Compound  System  Theory  Remark  Distance from Hf to its nearest bonded O neighbour [Å]  Longest Hf-O bond distance [Å]  Distance from Hf to its nearest bonded F neighbour [Å]  Longest Hf-F bond distance [Å]  Hf–F bond length to the adsorbate [Å]
F-terminated monoclinic HfO₂(001) (7.6 bridging F/nm²)  surface Hf atom (bonded to 4 O and 2 F, and to F of the adsorbate; 1.0 Å below the adsorbate-free surface's top heavy atom) beside reacted ClF3 (split into ClF2 (on O) and F (on Hf)), areal coverage of 0.95 per square nanometer  r²SCAN+rVV10  one of several forms of this termination; the surface is metastable, as it has a lower form; other products may be lower  2.03  2.32  2.09  2.11  1.97